Calculated properties

compound	space group	case	theory	remark	result
the reaction SiH3Cl* → SiH3* + Cl* on Si-terminated Mo3Si(110) precovered with 7.4 Br per nm²	-	1.35 nm² cell	rev-vdW-DF2	this method missed its lab check on clean surfaces' barriers; the layer rearranges into a higher form than its reference, and a lower one may exist; an adsorbed state may be short-lived	reverse E_a relative to isolated adsorbed products 0.09 eV
an adlayer of NiCp on Ni/Si-terminated NiSi(010) (axes b < a < c)	-	1.73 nm² cell	rev-vdW-DF2	the surface itself rearranges; a forced packing, past saturation	eΦ at an adsorbate coverage of 4.0 per nm² 4.24 eV; average Bader charge per adsorbate at a coverage of 4.0 nm⁻² -0.45 e
wolfram (W)	Pm3̄n, no. 223	interstitial He diffusion, at the highest-energy saddle point for 3D diffusion, He coordinated by 5 W	r2SCAN	-	q_Bader(He) -0.20 e; QTAIM atomic basin volume of He 3.4 Å3
InAlP₂ (P-4m2) containing 1.4×10²¹ Be atoms/cm³ in place of 12.5% of the In atoms	-	long-range-ordered alloy, regularly spaced neutral dopants, constrained to the pristine r2SCAN cell, no SO coupling	HSE06 on r2SCAN geometries	not checked against measurements	Fermi level penetration into the valence band (rigid bands of the pure host, same hole density) 0.306 eV; g(E_F) of the undoped host in the rigid-band model at equal hole concentration 9e+21 per eV per cm³
clean rutile GeO₂(110)	-	ordered monolayer of the thiol C18H38S (R-SH → RS* + H*, R = octadecyl, H* on a surface anion)	BEEF-vdW on rev-vdW-DF2 geometries	not checked against measurements; sensitive to the slab's thickness; a small difference, which magnifies errors	grafting energy per additional molecule between grafting densities of 2.80 and 3.74 nm⁻² (negative = favourable) -1.0 eV
amorphous multicomponent oxide with In, Ga and Zn cations in a mole ratio of 3:2:1	-	O atom (bonded to 2 In and 1 Ga; 2.80 Å from the defect) at an O vacancy holding one H (charge +1; as H on metal; the missing O was bonded to 2 In, 1 Ga and 1 Zn; nearest metals Ga at 1.9 Å, Zn at 2.1 Å, In at 2.3 Å, In at 2.7 Å and In at 3.2 Å)	r2SCAN	not checked against measurements; a learned potential made the glass; without the cell's charged background, about 0.2 eV higher per unit of positive charge; with the core hole its sign may differ	ΔE_B(O 1s, initial state) with respect to the pristine-film O average 0.08 eV; initial-state O 1s core-level binding energy shift relative to the same atom in the defect-free structure 0.16 eV
ferroelectric o-phase (Pca21) Hf₀.₅Zr₀.₅O₂ (111) layer between two grounded Ru (0001) contacts	-	6 cation planes thick, ordered alloy, hcp Ru strained to fit the film, abrupt single-domain model, polarization counted from cubic fluorite, with Mo in place of all the outermost cations and 1 O added for each outermost cation at its top interface, polarized away from the top interface	r2SCAN+rVV10	not checked against measurements	Φ_n(top interface) − Φ_n(stoichiometric top interface) 0.68 eV
cubic scandium(III) oxide	Ia3̄, no. 206	interstitial Pt atom, in the lowest-lying minimum on its diffusion path	r2SCAN	a rival form or path lies close; not checked against measurements	minimum principal component of the elastic dipole tensor, charge state +2, Fermi level at the valence band maximum (positive for expansion) 7.2 eV; middle eigenvalue of the elastic dipole tensor, charge state +2, E_F at the valence band maximum (positive for lattice expansion) 12.4 eV; P_max(q = +2, E_F = E_VBM), largest eigenvalue of the elastic dipole tensor (positive = expansion) 30.5 eV
titanium disilicide (TiSi₂)	Cmcm, no. 63	C49 structure, a < c < b	r2SCAN	-	Bader charge of Ti on the site beside 10 Si 1.20 e; Bader charge of Si at the site neighbouring 2 Si and 6 Ti -0.75 e; Bader charge of Si at the site neighbouring 4 Si and 4 Ti -0.46 e
N on Si's site near the interface of pseudomorphic Si0.75Ge0.25 on Si(001)	-	2.4 Å into the Si0.75Ge0.25 from interface 1, at a site bonded to 4 Si	HISS	one site in one model; shallow levels aren't counted	most stable defect charge state with the Fermi energy at the valence-band maximum of Si₀.₇₅Ge₀.₂₅ 1 e; stable defect charge state at E_F = E_C of Si₀.₇₅Ge₀.₂₅ -1 e
Pt2Si	I4/mmm	interstitial N	r2SCAN	not checked against measurements	ΔE_f relative to the most stable N site (Pt-rich limit set by E_f = 0 for a native defect) 0.26 eV
InP	F-43m	recoiling In atom, bonded to 4 P, 144-atom cell at 0 K, kicked about 3° off [-1-1-1], 68° from pointing at a bonded neighbour, on a line that passes 2.2 Å from the P atom 4.4 Å ahead	r2SCAN molecular dynamics	may be off, as a trajectory didn't conserve energy well	peak kinetic energy of any non-PKA atom (9.95 eV recoil) 0.7 eV; peak kinetic energy of any non-PKA atom (10.9 eV recoil) 0.6 eV
reaction SiHCl₃* → SiHCl₂* + Cl* on Si-terminated tetragonal MoSi₂(112) precovered with 1.8 C₆H₆ per nm²	-	simulation cell of 1.65 nm² in the surface plane	harmonic transition-state theory on rev-vdW-DF2	this method missed its lab check on clean surfaces' barriers; a lower path may have been missed; the saddle is mainly another motion than the bond's breaking	base-10 logarithm of the forward reaction rate constant in s⁻¹ at 200 °C 7.6; base-10 logarithm of the forward reaction rate constant in s⁻¹ at 300 °C 8.4; base-10 logarithm of the forward reaction rate constant in s⁻¹ at 400 °C 8.9; log10 of the reactive sticking coefficient at 300 °C, neglecting site blocking by the layer -2.5
thermal ALD of RuAl on Al/Ru-terminated RuAl(110) from Ru(dmbd)(CO)3, then AlH3(N(CH3)3)	-	doses: 10 Pa for 2 s then 100 Pa for 10 s, with 5 s purges, dmbd: 2,3-dimethylbutadiene	a mean-field microkinetic model on RPBE//rev-vdW-DF2 (worse than guessing on published processes)	this model missed its lab check; the model has no sink for the precursor's carbon, so any that stays limits growth; the cycles deposit an excess of the co-reactant's metal, with solid Al2O3 favoured; the co-reactant alone keeps depositing its own metal	net per-cycle Al growth at 100 °C 1500 atoms/nm²; net per-cycle Ru growth at 100 °C 0.00 atoms/nm²
rhombohedral perovskite lanthanum aluminum oxide	-	Zn substitutional on Al, ground-state configuration in each charge state	HSE06	rough, as the host's stress is far from linear; the supercell may bias an open shell's anisotropy; not checked against measurements	lowest eigenvalue of the elastic dipole tensor in charge state 0 (positive for lattice expansion) 5.5 eV; intermediate principal elastic dipole component, charge 0 (sign convention: positive = expansive) 13.4 eV; largest eigenvalue of the defect force-dipole tensor at charge 0 (positive when the defect expands the lattice) 15.1 eV
gaseous WCpH	-	name: (cyclopentadienyl)hydridotungsten	G0W0@ωB97X-D3(BJ)//ωB97X-D3(BJ)	not checked against measurements	binding energy of occupied level 1 counted down from the HOMO, degenerate levels counted once 6.1 eV; binding energy of occupied level 2 counted down from the HOMO, degenerate levels counted once 7.1 eV; binding energy of occupied level 3 counted down from the HOMO, degenerate levels counted once 7.2 eV; binding energy of occupied level 4 counted down from the HOMO, degenerate levels counted once 9.9 eV; binding energy of occupied level 5 counted down from the HOMO, degenerate levels counted once 10.1 eV; binding energy of occupied level 6 counted down from the HOMO, degenerate levels counted once 10.3 eV
amorphous In-Ga oxide (In:Ga = 2:1)	-	O atom (bonded to 2 In and 2 Ga; 3.77 Å from the defect) at an O vacancy holding one H (charge +1; as H on metal; the missing O was bonded to 1 In and 2 Ga; nearest metals Ga at 1.8 Å, Ga at 2.0 Å, In at 2.6 Å, In at 3.3 Å and In at 3.3 Å)	HSE06 on r2SCAN geometries	such values missed their lab check; a learned potential made the glass	C_Q(¹⁷O) -2.95 MHz
hydroxylated MgO(111), with 13.1 bridging OH per nm², after replacing 9.8 OH per nm² by F	-	0.92 nm² cell	r2SCAN+rVV10	from a provisional projection	arithmetic mean of the F-Mg ICOHP over added F atoms bonded to 3 Mg -1.30 eV; mean BO(F–Mg) by ICOBI, added F bonded to 3 Mg 0.10
product complex in the VOCl₂ + SiCl₄ abstraction channel of the gas-phase VOCl₃ + SiCl₃ reaction	-	S = 1/2	ωB97X-D3(BJ)	-	r_V–Cl (bond cleaved in the reaction) 3.72 angstrom; MBO of the V–Cl bond that breaks in the reaction 0.00; Si–Cl distance (bond formed in the reaction) 1.99 angstrom; Si-Cl MBO (bond formed on reaction) 1.33
the hcp Ru(0001) / 4 atomic planes of hcp Ti(0001) / CsCl-type RuAl(110) junction	-	listed from the bottom up, matched at 12:10:6 surface cells, strained by up to 3.7%, each crystal's close-packed rows turned from the last one's by 27° then 21°	RPBE	the same calculation in r2SCAN missed its lab check; an idealized interface; a lower electronic state may exist	work of adhesion (between the lower Ru and the Ti) 4.42 J/m²; work of adhesion per unit area between titanium and the upper RuAl crystal 3.93 J m-2
reaction Ru(CH3)Cp(CO)2* → Ru(CH3)(CO)2* + (Cp)* on Ru(0001)	-	-	harmonic transition-state theory on rev-vdW-DF2	this method missed its lab check on barriers; a ligand is bound by another atom than usual; it probably has a faster way to split; DFT didn't follow the whole path	base-10 logarithm of the per-site reverse rate constant in s⁻¹ at 300 °C and unit coverages -3.2
monoclinic zirconium oxide	P2₁/c, no. 14	complex formed by an Al substitutional on Zr and a N substitutional on O, charge +1, spin 1/2, on the O site with 3 Zr at a mean 2.09 Å, about C1 symmetry, nucleus: Zr with 7 O at 2.01 to 2.37 Å, 2.97 Å from the atom with the most spin	DD-PBE0 on HSE06 geometries	this charge is never the stable one; the isotropic part lacks core polarization	b(⁹¹Zr) (axial hf coupling, A∥ = a + 2b) -1.78 MHz
fluorinated wurtzite ZnO(101̄0) slab, 11.9 F per nm²	-	surface Zn atom (bonded to 3 F and O, and to F of the adsorbate; 1.2 Å below the adsorbate-free surface's top heavy atom) beside reacted NF3 (split into NO (with O from the slab, with no bond to the surface) and 3 × F (on Zn)), 0.75 nm⁻² coverage	r2SCAN ΔSCF on r2SCAN+rVV10 geometries	its lab check passed, but had no case like this; the surface is metastable, as it has a lower form; other products may be lower	ΔBE(Zn 2p3/2) vs. the substrate peak 0.65 eV; initial-state contribution to the Zn 2p3/2 core-level shift relative to the substrate peak -0.27 eV; relaxation contribution to the Zn 2p3/2 chemical shift with respect to the substrate peak 0.92 eV
the reaction CH2C(O)CCHCHC* + O* → CHC(O)CCHCHC* + OH* on Pt(111)	-	-	rev-vdW-DF2	this method missed its lab check	ΔE‡ from the separately adsorbed reactants 1.25 eV